At the rev-vdW-DF2//r2SCAN+rVV10 level, an inhibitor layer of p-toluidine (bound by toluidine + OH* → C7H8N* + H2O) on a-SiO2 slab with 4.1 surface OH per nm² (1.45 nm² cell) (remark: r2SCAN+rVV10 missed its lab check on layers' densities and losses; one patch of a glass that a learned potential made; the slab has a lower form; this layer may not form) shows a reaction energy per added molecule from 0 to 0.7 per nm² of 0.05 eV, a reaction energy per added molecule from 0.7 to 1.4 per nm² of 0.14 eV, a reaction energy per added molecule from 1.4 to 2.1 per nm² of 0.13 eV and a reaction energy per added molecule from 2.1 to 2.8 per nm² of 0.21 eV.
According to rev-vdW-DF2//r2SCAN+rVV10, an inhibitor layer of butanoic acid (bound by nPrCOOH → C4H7O2* + ½ H2) on clean (100)-oriented TiN surface (1.78 nm² cell) (remark: r2SCAN+rVV10 missed its lab check on layers' densities and losses; its electronic state is in doubt) has a reaction energy per added molecule from 0 to 0.6 per nm² of -2.30 eV, a reaction energy per added molecule from 0.6 to 1.1 per nm² of -2.37 eV, a reaction energy per added molecule from 1.1 to 1.7 per nm² of -2.38 eV, a reaction energy per added molecule from 1.7 to 2.2 per nm² of -2.44 eV, a reaction energy per added molecule from 2.2 to 3.4 per nm² of -2.47 eV and a reaction energy per added molecule from 3.4 to 3.9 per nm² of -2.31 eV.
According to r2SCAN+rVV10, an inhibitor layer of trimethoxy(phenyl)silane (bound by SiPh(OMe)3 + H* → SiC8H11O2* + CH4O) on a-Al2O3 slab with 7.2 surface OH per nm² (1.11 nm² cell) (remark: this method missed its lab check on layers' densities and losses; one patch of a glass that a learned potential made; sensitive to the site; the full layer is bonded otherwise than a lone molecule; the slab has a lower form) has a reaction energy per added molecule from 1.8 to 2.7 per nm² of -0.41 eV and a reaction energy per added molecule from 2.7 to 3.6 per nm² of 0.67 eV.
According to optB88-vdW//r2SCAN+rVV10, an inhibitor layer of trichloro(propyl)silane (bound by Si(nPr)Cl3 → SiC3H7* + 3 Cl*) on bare tungsten(110) (1.48 nm² cell) (remark: r2SCAN+rVV10 missed its lab check on layers' densities and losses) has a reaction energy per added molecule from 0 to 0.7 per nm² of -4.84 eV, a reaction energy per added molecule from 0.7 to 1.3 per nm² of -4.59 eV and a reaction energy per added molecule from 1.3 to 2 per nm² of -3.28 eV.
According to rev-vdW-DF2//r2SCAN+rVV10, an inhibitor layer of butylphosphonic acid (bound by BuPO3H2 → PC4H10O3* + ½ H2) on bare copper(111) (1.48 nm² cell) (remark: r2SCAN+rVV10 missed its lab check on layers' densities and losses) has a reaction energy per added molecule from 0 to 0.7 per nm² of -1.01 eV, a reaction energy per added molecule from 0.7 to 1.3 per nm² of -1.45 eV, a reaction energy per added molecule from 1.3 to 2 per nm² of -1.87 eV, a reaction energy per added molecule from 2 to 2.7 per nm² of -1.53 eV, a reaction energy per added molecule from 2.7 to 3.4 per nm² of -1.43 eV and a reaction energy per added molecule from 3.4 to 4 per nm² of -1.37 eV.
According to HSE06-D3(BJ)//r2SCAN+rVV10, an inhibitor layer of butanethiol (bound by BuSH + NH2* → C4H9S* + NH3) on Si(100)-(2×1), with one NH2 and one H on each dimer, and every NH2 on the same side of the row (1.18 nm² cell) (remark: r2SCAN+rVV10 missed its lab check on layers' densities and losses; this layer may not form) has a reaction energy per added molecule from 0 to 0.8 per nm² of -0.77 eV, a reaction energy per added molecule from 0.8 to 1.7 per nm² of -0.85 eV, a reaction energy per added molecule from 1.7 to 2.5 per nm² of -0.64 eV and a reaction energy per added molecule from 2.5 to 3.4 per nm² of -0.59 eV.
According to rev-vdW-DF2//r2SCAN+rVV10, an inhibitor layer of HCOOH (bound by HCOOH → CHO2* + ½ H2) on bare ruthenium(0001) (1.57 nm² cell) (remark: r2SCAN+rVV10 missed its lab check on layers' densities and losses) has a reaction energy per added molecule from 0 to 0.6 per nm² of -1.30 eV, a reaction energy per added molecule from 0.6 to 1.3 per nm² of -1.37 eV, a reaction energy per added molecule from 1.3 to 2.5 per nm² of -1.43 eV, a reaction energy per added molecule from 2.5 to 3.2 per nm² of -1.38 eV, a reaction energy per added molecule from 3.2 to 4.4 per nm² of -1.39 eV and a reaction energy per added molecule from 4.4 to 5.1 per nm² of -1.47 eV.
At the HSE06-D3(BJ)//r2SCAN+rVV10 level, an inhibitor layer of pivalic acid (bound by tBuCOOH + NH2* → C5H9O2* + NH3) on amorphous Si3N4 with 4.3 NH2 and 4.3 NH per nm² (1.16 nm² cell) (remark: r2SCAN+rVV10 missed its lab check on layers' densities and losses; one patch of a glass that a learned potential made; the slab has a lower form) shows a reaction energy per added molecule from 0 to 0.9 per nm² of -0.87 eV, a reaction energy per added molecule from 0.9 to 1.7 per nm² of -0.72 eV, a reaction energy per added molecule from 1.7 to 2.6 per nm² of -0.62 eV, a reaction energy per added molecule from 2.6 to 3.4 per nm² of -0.22 eV and a reaction energy per added molecule from 3.4 to 4.3 per nm² of 2.62 eV.
At the BEEF-vdW on rev-vdW-DF2 geometries level, an ordered monolayer of the phosphonic acid C18H39O3P (R-PO(OH)2 → RPO3H* + H*, R = octadecyl, H* on a surface anion) on unmodified ZrO2(-111) in the monoclinic phase (remark: not checked against measurements; a small difference, which magnifies errors; at one density or more, a proton has passed between the heads, so the equation gives their average form; at one density or more, protons moved, so the layer isn't quite the equation's product) shows an energy change per molecule added on taking the packing density from 2.25 to 4.51 per nm² (negative if energy is released) of -1.7 eV.
At the HSE06-D3(BJ)//r2SCAN+rVV10 level, an inhibitor layer of 1,3-dimethylimidazol-2-ylidene (bound by IMe + H* → C5H9N2*) on a-HfO2 slab with 6.7 surface OH per nm² (1.19 nm² cell) (remark: r2SCAN+rVV10 missed its lab check on layers' densities and losses; one more molecule would fit; one patch of a glass that a learned potential made) shows a reaction energy per added molecule from 0 to 0.8 per nm² of -1.92 eV and a reaction energy per added molecule from 0.8 to 1.7 per nm² of -1.11 eV.
At the rev-vdW-DF2 level, an ordered monolayer of the thiol C6H6S (R-SH → RS* + H*, R = phenyl, H* on a surface anion) on bare anatase TiO2(101) (remark: not checked against measurements; a small difference, which magnifies errors; at one density or more, protons moved, so the layer isn't quite the equation's product) shows an energy change per molecule added on taking the packing density from 2.58 to 3.45 per nm² (negative if energy is released) of -0.2 eV.
According to rev-vdW-DF2//r2SCAN+rVV10, an inhibitor layer of acetic acid (bound by AcOH + OH* → C2H3O2* + H2O) on Cu2O(100) with a bridging OH density of 5.6 nm⁻², as a model of the native oxide on Cu (1.43 nm² cell) (remark: r2SCAN+rVV10 missed its lab check on layers' densities and losses) has a reaction energy per added molecule from 0 to 0.7 per nm² of -0.17 eV, a reaction energy per added molecule from 0.7 to 1.4 per nm² of -0.01 eV, a reaction energy per added molecule from 1.4 to 2.1 per nm² of -0.38 eV, a reaction energy per added molecule from 2.1 to 2.8 per nm² of -0.06 eV, a reaction energy per added molecule from 2.8 to 3.5 per nm² of -0.24 eV and a reaction energy per added molecule from 3.5 to 4.2 per nm² of -0.23 eV.
According to optB88-vdW on rev-vdW-DF2 geometries, an ordered monolayer of the thiol C4H10S (R-SH → RS* + H*, R = butyl, H* on a surface anion) on bare rutile SnO2(110) (remark: not checked against measurements; sensitive to the slab's thickness; a small difference, which magnifies errors) has an energy change per molecule added on taking the packing density from 2.33 to 3.11 per nm² (negative if energy is released) of -1.7 eV.
According to BEEF-vdW on rev-vdW-DF2 geometries, an ordered monolayer of the thiol C10H5F17S (R-SH → RS* + ½ H2, R = 1H,1H,2H,2H-perfluorodecyl) on bare Mo(110) (remark: not checked against measurements; a small difference, which magnifies errors) has an energy change per molecule added on taking the packing density from 2.38 to 2.86 per nm² (negative if energy is released) of -3.1 eV and an energy change per molecule added on taking the packing density from 2.86 to 3.58 per nm² (negative if energy is released) of -2.4 eV.
At the optB88-vdW on rev-vdW-DF2 geometries level, an ordered monolayer of the alcohol C8H18O (R-OH → RO* + ½ H2, R = octyl) on (0001) face of bare cobalt (remark: not checked against measurements; a small difference, which magnifies errors) shows an energy change per molecule added on taking the packing density from 3.81 to 4.76 per nm² (negative if energy is released) of -1.4 eV and an energy change per molecule added on taking the packing density from 4.76 to 5.44 per nm² (negative if energy is released) of -0.7 eV.
According to rev-vdW-DF2, an ordered monolayer of the carboxylic acid C19H38O2 (R-COOH → RCOO* + ½ H2, R = octadecyl) on (111) face of bare silver (remark: not checked against measurements; a small difference, which magnifies errors) has an energy change per molecule added on taking the packing density from 3.97 to 4.63 per nm² (negative if energy is released) of -1.6 eV and an energy change per molecule added on taking the packing density from 4.63 to 5.56 per nm² (negative if energy is released) of -2.0 eV.
At the HSE06-D3(BJ)//r2SCAN+rVV10 level, an inhibitor layer of pyridine (bound by pyridine → pyridine*) on a-Ta2O5 slab with 4.7 surface OH per nm² (1.27 nm² cell) (remark: r2SCAN+rVV10 missed its lab check on layers' densities and losses; one more molecule would fit; one patch of a glass that a learned potential made; the slab has a lower form) shows a reaction energy per added molecule from 0.8 to 1.6 per nm² of -1.31 eV and a reaction energy per added molecule from 1.6 to 2.4 per nm² of -0.89 eV.
According to r2SCAN+rVV10 on rev-vdW-DF2 geometries, an ordered monolayer of the phosphonic acid C18H39O3P (R-PO(OH)2 → RPO3H* + H*, R = octadecyl, H* on a surface anion) on unmodified WO3(001) in the monoclinic phase (remark: not checked against measurements; a small difference, which magnifies errors; at one density or more, protons moved, so the layer isn't quite the equation's product) has an energy change per molecule added on taking the packing density from 1.84 to 3.69 per nm² (negative if energy is released) of -3.5 eV.
At the rev-vdW-DF2 level, an ordered monolayer of the thiol C4H10S (R-SH → RS* + ½ H2, R = butyl) on (111) face of bare rhodium (remark: not checked against measurements; a small difference, which magnifies errors) shows an energy change per molecule added on taking the packing density from 4.02 to 4.60 per nm² (negative if energy is released) of -1.9 eV and an energy change per molecule added on taking the packing density from 4.60 to 5.36 per nm² (negative if energy is released) of -1.5 eV.
At the RPBE//r2SCAN+rVV10 level, an inhibitor layer of pyridine (bound by pyridine → C5H4N* + H*) on bare C54-TiSi2(001) slab (1.57 nm² cell) (remark: r2SCAN+rVV10 missed its lab check on layers' densities and losses; the slab has a lower form) shows a reaction energy per added molecule from 0 to 0.6 per nm² of 0.00 eV, a reaction energy per added molecule from 0.6 to 1.3 per nm² of -0.75 eV, a reaction energy per added molecule from 1.3 to 1.9 per nm² of -0.26 eV, a reaction energy per added molecule from 1.9 to 2.6 per nm² of 0.16 eV, a reaction energy per added molecule from 2.6 to 3.2 per nm² of 0.17 eV and a reaction energy per added molecule from 3.2 to 3.8 per nm² of 0.79 eV.